Nb₇Au (space group P4/mmm), at 16 GPa; DFT (r2SCAN); volume 16.6 Å³/atom